First-principles data

When Ba2CdTe2F2 (space group P-4m2) is calculated with r²SCAN+rVV10 shifted to the HSE06 gap, the refractive index at 589 nm (across c) is 2.49 and the refractive index at 589 nm (along c) is 2.39.
We ran r²SCAN+rVV10 shifted to the HSE06 gap on RbAuPSeS<sub>2</sub> (space group C2/m, no. 12) and found that its refractive index at 589 nm (at 32° from c) is 2.49, its refractive index at 589 nm (along b) is 2.49 and its refractive index at 589 nm (at 56° from a) is 2.57.
When ScAsTe (space group Pnma, no. 62) is calculated with r²SCAN shifted to the HSE06 gap, the refractive index at 589 nm (along a) is 5.01, the refractive index at 589 nm (along b) is 4.40 and the refractive index at 589 nm (along c) is 4.92.
We ran r²SCAN shifted to the HSE06 gap on TlAgMoO4 (space group P21/m) and found that its refractive index at 589 nm (along b) is 2.09, its refractive index at 589 nm (at 3° from c) is 2.12 and its refractive index at 589 nm (nearly perpendicular to the bc plane) is 2.21.
When NaAgPuS<sub>3</sub> (space group P2<sub>1</sub>/m, no. 11) is calculated with r²SCAN shifted to the HSE06 gap, the refractive index at 589 nm (nearly perpendicular to the bc plane) is 2.30, the refractive index at 589 nm (at 5° from c) is 2.46 and the refractive index at 589 nm (along b) is 2.62.
When SrCaMnS<sub>3</sub> (space group Pnma, no. 62) is calculated with r²SCAN shifted to the HSE06 gap, the refractive index at 589 nm (along a) is 2.34, the refractive index at 589 nm (along b) is 2.39 and the refractive index at 589 nm (along c) is 2.35.
When CuMg<sub>2</sub>WO<sub>6</sub> (space group P1, no. 1) is calculated with r²SCAN shifted to the HSE06 gap, the refractive index at 589 nm (perpendicular to the ab plane) is 1.92, the refractive index at 589 nm (at 6° from b) is 2.14 and the refractive index at 589 nm (at 35° from a) is 2.17.
When ZnN<sub>2</sub>F<sub>2</sub> (space group P-3m1, no. 164) is calculated with r²SCAN+rVV10 shifted to the HSE06 gap, the refractive index at 589 nm (across c) is 1.43 and the refractive index at 589 nm (along c) is 1.54.
When PbLuAuS<sub>3</sub> (space group Cmcm, no. 63) is calculated with r²SCAN shifted to the HSE06 gap + SOC, the refractive index at 589 nm (along a) is 3.45, the refractive index at 589 nm (along b) is 3.97 and the refractive index at 589 nm (along c) is 3.58.
When Rb<sub>3</sub>OBr (space group Pnma, no. 62) is calculated with r²SCAN+rVV10 shifted to the HSE06 gap, the refractive index at 589 nm (along a) is 1.79, the refractive index at 589 nm (along b) is 1.76 and the refractive index at 589 nm (along c) is 1.81.
We ran r²SCAN+rVV10 shifted to the HSE06 gap on Rb<sub>4</sub>PrHo<sub>3</sub>Se<sub>8</sub> (space group R-3m, no. 166) and found that its refractive index at 589 nm (across c) is 2.47 and its refractive index at 589 nm (along c) is 2.32.
When SrSi<sub>7</sub>P<sub>10</sub> (space group P1, no. 1) is calculated with r²SCAN shifted to the HSE06 gap, the refractive index at 589 nm (nearly perpendicular to the bc plane) is 3.52, the refractive index at 589 nm (at 53° from b) is 3.65 and the refractive index at 589 nm (at 36° from c) is 3.70.
When C13H10N2O4 (space group P21) is calculated with r²SCAN+rVV10 shifted to the HSE06 gap, the refractive index at 589 nm (at 21° from c) is 1.80, the refractive index at 589 nm (along b) is 1.85 and the refractive index at 589 nm (at 23° from a) is 1.93.
When CoSiO3 (space group Pbca) is calculated with r²SCAN+U shifted to the HSE06 gap, the refractive index at 589 nm (along a) is 1.79, the refractive index at 589 nm (along b) is 1.78 and the refractive index at 589 nm (along c) is 1.78.
We ran r²SCAN shifted to the HSE06 gap on Cs<sub>2</sub>As<sub>2</sub>O<sub>5</sub> (space group P1, no. 1) and found that its refractive index at 589 nm (at 24° from c) is 1.73, its refractive index at 589 nm (at 59° from b) is 1.74 and its refractive index at 589 nm (at 11° from a) is 1.82.
When C14H14Br2O2Se (space group P-1) is calculated with r²SCAN+rVV10 shifted to the HSE06 gap, the refractive index at 589 nm (at 34° from a) is 1.93, the refractive index at 589 nm (at 44° from b) is 2.07 and the refractive index at 589 nm (at 47° from b) is 2.33.